Simulation summary

aqueous cleavage of the In-O bond of In(OH)2(H2O)-OZn(OH)(H2O)2 (a cluster model of an oxide of In, Ga, Zn or Sn, such as IGZO or ITO) by water, neat H₂O, hydrolytic route, 3 added explicit H₂O by ωB97M-V/SMD//B3LYP-D4 (remark: this method missed its lab check; the metal has fewer neighbors than in many solids, so may react far more easily than its film; the metal may hold too few waters; ωB97M-V's barriers on metals are below measured ones; forms with a further bridge, which can be much lower, were left out) -> gas-phase electronic energy component of the Gibbs free energy of activation at 25 °C 102.3 kJ mol⁻¹, solvation contribution to the Gibbs free energy of activation (implicit solvent, 25 °C) -57.2 kJ mol⁻¹, contribution of the zero-point energy change to the free energy of activation at 25 °C -3.4 kJ mol⁻¹, thermal enthalpy component of the free energy barrier at 25 °C -0.5 kJ mol⁻¹, −TΔS‡ at 25 °C 0.2 kJ mol⁻¹